Calculated properties

Calculations on the reaction OH* + tBuOH → OtBu* + H2O (surface group's replacement) on hydroxylated wurtzite ZnO(0001), with 5.6 bridging OH per nm² (1.08 nm² cell) with r²SCAN+rVV10 (remark: the polar slab has an unscreened field; the product isn't quite the equation's) yield a d(Zn-O) of the new bond, product of 1.91 Å.

With transition-state theory on HSE06//r²SCAN+rVV10 with r²SCAN+rVV10's prefactor, we obtain for Au (isolated adatom) on HfO₂ (monoclinic, bare (1̄11) face) (remark: the same calculation in r2SCAN+rVV10 missed its lab check on barriers) a surface-diffusion hop rate per path, lowest-barrier direction, 25 °C of 2.7e+07 s⁻¹, a surface-diffusion hop rate per path, lowest-barrier direction, 100 °C of 2.6e+08 s⁻¹, a surface-diffusion hop rate per path, lowest-barrier direction, 250 °C of 3.4e+09 s⁻¹ and a surface-diffusion hop rate per path, lowest-barrier direction, 400 °C of 1.4e+10 s⁻¹.